compound, system, method, remark, electric field in the film perpendicular to the interfaces (positive in the polarisation direction) [MV/cm]
ferroelectric Pca2_1 Hf0.5Zr0.5O2(001) film sandwiched between W(110) electrodes under short-circuit conditions, "8 cation planes thick, ordered alloy, bcc W strained to fit the film, abrupt single-domain model, polarization counted from cubic fluorite, with 1/2 O removed for each outermost cation at its top interface, polarized toward the top interface", PBEsol on r²SCAN+rVV10 geometries, not checked against measurements, -1.5
a shorted capacitor of polar (Pca21) ZrO2 (001) on Ti-ended TiN(111) and under Mo(110), "8 cation planes thick, rock-salt TiN and bcc Mo strained to fit the film, abrupt single-domain model, polarization counted from cubic fluorite, polarized toward the top interface", PBEsol on r²SCAN+rVV10 geometries, not checked against measurements, 3.2
a shorted capacitor of polar (Pca21) ZrO2 (111) between Ru(0001) electrodes, "6 cation planes thick, hcp Ru strained to fit the film, abrupt single-domain model, polarization counted from cubic fluorite, with 1/2 O added for each outermost cation at its top interface, polarized away from the top interface", LDA on r²SCAN+rVV10 geometries, not checked against measurements, -1.2
ferroelectric Pca2_1 HfO2(001) film sandwiched between Mo(110) electrodes under short-circuit conditions, "8 cation planes thick, bcc Mo strained to fit the film, abrupt single-domain model, polarization counted from cubic fluorite, with 1/2 H added for each outermost cation at its top interface, polarized away from the top interface", TASK on r²SCAN+rVV10 geometries, not checked against measurements, 3.3
"w-Al0.67Sc0.33N(0001) capacitor (Mo(110) electrodes, shorted, V = 0)", "8 cation planes thick, ordered alloy with zigzag chains of the rarer cation, bcc Mo strained to fit the film, single domain, with Ti in place of the metal of the electrode's first plane at its top interface, polarized away from the top interface", TASK on r²SCAN+rVV10 geometries, not checked against measurements, 6.6
ferroelectric Pca2_1 HfO2(001) film sandwiched between W(110) electrodes under short-circuit conditions, "8 cation planes thick, bcc W strained to fit the film, abrupt single-domain model, polarization counted from cubic fluorite, with 1/2 O added and 1/2 H added for each outermost cation at its top interface, polarized toward the top interface", PBEsol on r²SCAN+rVV10 geometries, not checked against measurements, 1.4
ferroelectric Pca2_1 Hf0.5Zr0.5O2(001) film sandwiched between Rh(110) electrodes under short-circuit conditions, "8 cation layers thick, ordered alloy, fcc Rh strained to match the film, abrupt interfaces, single domain, polarization relative to cubic fluorite", TASK on r²SCAN+rVV10 geometries, not checked against measurements, 2.5
(001)-oriented polar orthorhombic HfO2 (space group Pca2_1) between short-circuited titanium-terminated TiN(111) electrodes, "monodomain film of 8 cation layers, rocksalt TiN electrodes strained to the film lattice, sharp interfaces, P relative to cubic fluorite", RPBE on r²SCAN+rVV10 geometries, not checked against measurements, 0.8
a shorted capacitor of wurtzite Al0.67Sc0.33N (0001) between Ti-ended TiN(111) electrodes, "8 cation planes thick, ordered alloy with zigzag chains of the rarer cation, rock-salt TiN strained to fit the film, abrupt single-domain model, with Ta in place of the metal of the electrode's first plane at its top interface, polarized away from the top interface", r²SCAN+rVV10, not checked against measurements; the electrode is strained by up to 5.6%; an electrode reconstructed, 5.8
a shorted capacitor of polar (Pca21) Hf0.5Zr0.5O2 (001) between N-ended TiN(111) electrodes, "8 cation planes thick, ordered alloy, rock-salt TiN strained to fit the film, abrupt single-domain model, polarization counted from cubic fluorite, with 1/2 O added for each outermost cation at its top interface, polarized toward the top interface", TASK on r²SCAN+rVV10 geometries, not checked against measurements; an electrode reconstructed, 2.6
"shorted TiC/BaTiO3/TiC ferroelectric capacitor (tetragonal P4mm film, all layers (001)-oriented)", "BaO-terminated film 17 cation planes thick, rock-salt TiC electrodes strained to fit it, ideal sharp interfaces, uniformly polarized single domain", self-consistent HSE06 on r²SCAN+rVV10 geometries, "not checked against measurements; the electrode is strained by up to 8.2%; carriers spilled into the film in r2SCAN+rVV10, so barriers and fields reflect a pinned band edge, not the interface; a hybrid is unreliable in the metal", 2.1
a shorted capacitor of polar (Pca21) Hf0.5Zr0.5O2 (001) between Si-ended CoSi2(001) electrodes, "8 cation planes thick, ordered alloy, fluorite-type CoSi2 strained to fit the film, abrupt single-domain model, polarization counted from cubic fluorite, with 1/2 F added for each outermost cation at its top interface, polarized away from the top interface", TASK on r²SCAN+rVV10 geometries, not checked against measurements; the electrode is strained by up to 5.1%; an electrode reconstructed, 0.0